hexagonal LaNiCu4 [P-6m2, #187] was studied in DFT-r2SCAN, where its 3d-projected electron count per Cu site in the occupied bands equals 9.7 and its centre of gravity of the occupied Cu 3d states with respect to the Fermi energy equals -3.28 eV.

V5Ru6Ge [P2/m] was studied in DFT-r2SCAN, where its 3d-projected electron count per V site in the occupied bands equals 3.8, its centre of gravity of the occupied V 3d states with respect to the Fermi energy equals -2.63 eV, its 4d-projected electron count per Ru site in the occupied bands equals 7.4, its centre of gravity of the occupied Ru 4d states with respect to the Fermi energy equals -3.28 eV, its 4s-projected electron count per Ge site in the occupied bands equals 1.3 and its centre of gravity of the occupied Ge 4s states with respect to the Fermi energy equals -10.29 eV.

Within DFT-r2SCAN, Mg2Ir3Zn6 [C2/m] is found to have a 5d-projected electron count per Ir site in the occupied bands of 8.6, a centre of gravity of the occupied Ir 5d states with respect to the Fermi energy of -2.43 eV, a 3d-projected electron count per Zn site in the occupied bands of 10 and a centre of gravity of the occupied Zn 3d states with respect to the Fermi energy of -7.44 eV.

tetragonal ScMgPt5Si2 [P4/mmm, #123] was studied in DFT-r2SCAN, where its 3d-projected electron count per Sc site in the occupied bands equals 1.7, its centre of gravity of the occupied Sc 3d states with respect to the Fermi energy equals -2.86 eV, its 5d-projected electron count per Pt site in the occupied bands equals 9.1, its centre of gravity of the occupied Pt 5d states with respect to the Fermi energy equals -3.76 eV, its 3p-projected electron count per Si site in the occupied bands equals 3.0 and its centre of gravity of the occupied Si 3p states with respect to the Fermi energy equals -4.75 eV.

Within DFT-r2SCAN, cubic ZrNiPtZn [F-43m, #216] is found to have a 4d-projected electron count per Zr site in the occupied bands of 3.3, a centre of gravity of the occupied Zr 4d states with respect to the Fermi energy of -3.04 eV, a 3d-projected electron count per Ni site in the occupied bands of 8.9, a centre of gravity of the occupied Ni 3d states with respect to the Fermi energy of -1.97 eV, a 5d-projected electron count per Pt site in the occupied bands of 9.0 and a centre of gravity of the occupied Pt 5d states with respect to the Fermi energy of -4.05 eV.

Within DFT-r2SCAN, hexagonal Ba2NiSi3 [P-62m, #189] is found to have a 5p-projected electron count per Ba site in the occupied bands of 6.0, a centre of gravity of the occupied Ba 5p states with respect to the Fermi energy of -14.10 eV, a 3d-projected electron count per Ni site in the occupied bands of 8.9, a centre of gravity of the occupied Ni 3d states with respect to the Fermi energy of -2.12 eV, a 3p-projected electron count per Si site in the occupied bands of 3.4 and a centre of gravity of the occupied Si 3p states with respect to the Fermi energy of -2.90 eV.

Within DFT-r2SCAN, orthorhombic LaRu2IrB2 [Cmmm, #65] is found to have a 5d-projected electron count per La site in the occupied bands of 2.1, a centre of gravity of the occupied La 5d states with respect to the Fermi energy of -2.84 eV, a 4f-projected electron count per La site in the occupied bands of 0.3, a centre of gravity of the occupied La 4f states with respect to the Fermi energy of -1.64 eV, a 5d-projected electron count per Ir site in the occupied bands of 7.8 and a centre of gravity of the occupied Ir 5d states with respect to the Fermi energy of -3.25 eV.

Within DFT-r2SCAN, orthorhombic Pd8AgSn2 [Immm, #71] is found to have a 4d-projected electron count per Pd site in the occupied bands of 9.4, a centre of gravity of the occupied Pd 4d states with respect to the Fermi energy of -2.58 eV, a 4d-projected electron count per Ag site in the occupied bands of 9.8, a centre of gravity of the occupied Ag 4d states with respect to the Fermi energy of -4.30 eV, a 5s-projected electron count per Sn site in the occupied bands of 1.3 and a centre of gravity of the occupied Sn 5s states with respect to the Fermi energy of -8.18 eV.

Within DFT-r2SCAN, rhombohedral YNiPd2Ga4 [R-3m, #166] is found to have a 4s-projected electron count per Ga site in the occupied bands of 1.1, a centre of gravity of the occupied Ga 4s states with respect to the Fermi energy of -7.05 eV, a 4p-projected electron count per Ga site in the occupied bands of 2.2 and a centre of gravity of the occupied Ga 4p states with respect to the Fermi energy of -3.73 eV.

Cu4HfTe4 [I-42m] was studied in r2SCAN+rVV10, where its 5p-projected electron count per Te site in the occupied bands equals 4.6 and its band center ε_5p − E_VBM of occupied Te states equals -3.28 eV.

orthorhombic La8Au2Al [Imm2, #44] was studied in DFT-r2SCAN, where its 3p-projected electron count per Al site in the occupied bands equals 2.1 and its centre of gravity of the occupied Al 3p states with respect to the Fermi energy equals -1.37 eV.

monoclinic Na2CeMgSe4 [P2/m, #10] was studied in r2SCAN+rVV10, where its 5d-projected electron count per Ce site in the occupied bands equals 2.2, its 4f-projected electron count per Ce site in the occupied bands equals 1.0, its band center ε_4f − E_VBM of occupied Ce states equals -0.60 eV, its 4p-projected electron count per Se site in the occupied bands equals 4.9 and its band center ε_4p − E_VBM of occupied Se states equals -1.37 eV.

cubic Sc12Co6Bi [Im-3, #204] was studied in DFT-r2SCAN, where its 3d-projected electron count per Sc site in the occupied bands equals 1.9, its centre of gravity of the occupied Sc 3d states with respect to the Fermi energy equals -1.59 eV, its 3d-projected electron count per Co site in the occupied bands equals 8.0, its centre of gravity of the occupied Co 3d states with respect to the Fermi energy equals -1.90 eV, its 6s-projected electron count per Bi site in the occupied bands equals 1.7 and its centre of gravity of the occupied Bi 6s states with respect to the Fermi energy equals -11.70 eV.

Within r2SCAN+rVV10, rhombohedral K2YGaI6 [R3, #146] is found to have a 3p-projected electron count per K site in the occupied bands of 6.0, a band center ε_3p − E_VBM of occupied K states of -13.31 eV, a 4d-projected electron count per Y site in the occupied bands of 1.8, a 4s-projected electron count per Ga site in the occupied bands of 1.9, a band center ε_4s − E_VBM of occupied Ga states of -3.26 eV and a 4p-projected electron count per Ga site in the occupied bands of 1.1.

Within DFT-r2SCAN, cubic CuAsF6 [Fm-3m, #225] is found to have a 3d-projected electron count per Cu site in the occupied bands of 9.6, a centre of gravity of the occupied Cu 3d states with respect to the Fermi energy of -0.58 eV, a 4s-projected electron count per As site in the occupied bands of 0.8, a centre of gravity of the occupied As 4s states with respect to the Fermi energy of -12.00 eV, a 4p-projected electron count per As site in the occupied bands of 0.9 and a centre of gravity of the occupied As 4p states with respect to the Fermi energy of -9.41 eV.

monoclinic Na5PuO6 [C2/m, #12] was studied in DFT-r2SCAN, where its 6d-projected electron count per Pu site in the occupied bands equals 1.7, its band center ε_6d − E_VBM of occupied Pu states equals -2.92 eV, its 5f-projected electron count per Pu site in the occupied bands equals 4.7, its band center ε_5f − E_VBM of occupied Pu states equals -1.44 eV, its 2p-projected electron count per O site in the occupied bands equals 4.8 and its band center ε_2p − E_VBM of occupied O states equals -1.60 eV.

tetragonal RbLaGe(CN2)4 [I-4, #82] was studied in DFT-r2SCAN, where its 4s-projected electron count per Ge site in the occupied bands equals 0.7, its band center ε_4s − E_VBM of occupied Ge states equals -9.42 eV, its 4p-projected electron count per Ge site in the occupied bands equals 1.3, its band center ε_4p − E_VBM of occupied Ge states equals -5.90 eV, its 2p-projected electron count per C site in the occupied bands equals 2.0 and its band center ε_2p − E_VBM of occupied C states equals -4.35 eV.

Within r2SCAN+rVV10, trigonal CeMo2O8 [P-3m1, #164] is found to have a 5d-projected electron count per Ce site in the occupied bands of 1.3, a band center ε_5d − E_VBM of occupied Ce states of -2.70 eV, a 4f-projected electron count per Ce site in the occupied bands of 0.8, a band center ε_4f − E_VBM of occupied Ce states of -1.29 eV, a 4d-projected electron count per Mo site in the occupied bands of 3.4 and a band center ε_4d − E_VBM of occupied Mo states of -3.34 eV.

orthorhombic BiRh2O5 [Pnma, #62] was studied in DFT-r2SCAN, where its 6s-projected electron count per Bi site in the occupied bands equals 1.7, its centre of gravity of the occupied Bi 6s states with respect to the Fermi energy equals -9.01 eV, its 6p-projected electron count per Bi site in the occupied bands equals 1.2, its centre of gravity of the occupied Bi 6p states with respect to the Fermi energy equals -4.92 eV, its 4d-projected electron count per Rh site in the occupied bands equals 7.2 and its centre of gravity of the occupied Rh 4d states with respect to the Fermi energy equals -2.91 eV.

Within r2SCAN+U, monoclinic Sr2CoMoO6 [C2/m, #12] is found to have a 3d-projected electron count per Co site in the occupied bands of 7.1, a band center ε_3d − E_VBM of occupied Co states of -2.62 eV, a 4d-projected electron count per Mo site in the occupied bands of 3.3, a band center ε_4d − E_VBM of occupied Mo states of -5.00 eV, a 2p-projected electron count per O site in the occupied bands of 5.1 and a band center ε_2p − E_VBM of occupied O states of -2.94 eV.

cubic MgPdTe [F-43m, #216] was studied in DFT-r2SCAN, where its 4d-projected electron count per Pd site in the occupied bands equals 9.5, its centre of gravity of the occupied Pd 4d states with respect to the Fermi energy equals -3.87 eV, its 5s-projected electron count per Te site in the occupied bands equals 1.8, its centre of gravity of the occupied Te 5s states with respect to the Fermi energy equals -12.90 eV, its 5p-projected electron count per Te site in the occupied bands equals 4.8 and its centre of gravity of the occupied Te 5p states with respect to the Fermi energy equals -4.56 eV.

trigonal Zn7Ga4Al [P-3m1, #164] was studied in DFT-r2SCAN, where its 3p-projected electron count per Al site in the occupied bands equals 2.7 and its centre of gravity of the occupied Al 3p states with respect to the Fermi energy equals -4.52 eV.

monoclinic Tb4Mg3Co2 [P2/m, #10] was studied in DFT-r2SCAN, where its 5d-projected electron count per Tb site in the occupied bands equals 2.5, its centre of gravity of the occupied Tb 5d states with respect to the Fermi energy equals -1.53 eV, its 3d-projected electron count per Co site in the occupied bands equals 7.9 and its centre of gravity of the occupied Co 3d states with respect to the Fermi energy equals -1.93 eV.

monoclinic Sc4Bi2PSe [P2/m, #10] was studied in DFT-r2SCAN, where its 3d-projected electron count per Sc site in the occupied bands equals 1.8, its centre of gravity of the occupied Sc 3d states with respect to the Fermi energy equals -2.66 eV, its 6s-projected electron count per Bi site in the occupied bands equals 1.7, its centre of gravity of the occupied Bi 6s states with respect to the Fermi energy equals -11.18 eV, its 6p-projected electron count per Bi site in the occupied bands equals 3.9 and its centre of gravity of the occupied Bi 6p states with respect to the Fermi energy equals -2.61 eV.